DFT results

We ran PBEsol on HSE06 geometries on the complex formed by P on the Si site and Cl on the C site in 4H-silicon carbide (4H polytype, charge +1, spin 1/2, on the hexagonal site of C and the hexagonal site of Si, about Cs symmetry, nucleus: C with 4 Si at 1.86 to 1.89 Å, 4.39 Å from the atom with the most spin, mean of 2 alike) and found that its isotropic ¹³C hyperfine coupling constant is 24.4 MHz, its axial component b of the carbon-13 hyperfine tensor (A∥ = a + 2b) is 0.91 MHz and its net unpaired spin inside the atomic Voronoi polyhedron is 0.013 electrons.
When Y on C's site in C (Fd-3m) (charge +2, spin 3/2, about C3v symmetry, nucleus: C with 4 C at 1.52 to 1.55 Å, 2.17 Å from the atom with the most spin, mean of 6 alike) is calculated with PBEsol on HSE06 geometries (remark: the ground state is unsure), the isotropic ¹³C hyperfine coupling constant is 8.61 MHz, the axial component b of the carbon-13 hyperfine tensor (A∥ = a + 2b) is 1.69 MHz and the net unpaired spin inside the atomic Voronoi polyhedron is 0.040 electrons.